Calculated properties

PBEsol run on rock-salt KCl (space group Fm-3m), -1.2% biaxial strain in the (001) plane finished: energy relative to the unstrained cell = 1.240 meV/atom, mean in-plane stress, positive in tension = -0.596 GPa
PBEsol run on AuCuSn2 (space group P-3m1), +3.6% [0001] uniaxial strain (remark: doubtful) finished: uniaxial stress, positive in tension = 3.998 GPa